bare ZnO(10-10) in the wurtzite structure, ordered monolayer of the phosphonic acid C10H6F17O3P (R-PO(OH)2 → RPO3H* + H*, R = 1H,1H,2H,2H-perfluorodecyl, H* on a surface anion), packing density 2.98 molecules/nm², 1 per supercell | rev-vdW-DF2 (remark: this kind of calculation missed its lab check; such changes were mostly too negative) | vacuum level shift ΔE_vac on coating, excluding band bending 1.15 eV
gaseous NiCp, name: (cyclopentadienyl)nickel | binary-encounter-Bethe (BEB) theory on G0W0 levels//ωB97X-D3(BJ) (remark: not checked against measurements) | total electron impact ionisation cross-section at 8 eV 0.160 Å² | total electron impact ionisation cross-section at 10 eV 0.840 Å² | total electron impact ionisation cross-section at 12 eV 1.67 Å² | total electron impact ionisation cross-section at 15 eV 3.40 Å² | total electron impact ionisation cross-section at 20 eV 6.53 Å² | total electron impact ionisation cross-section at 30 eV 11.2 Å²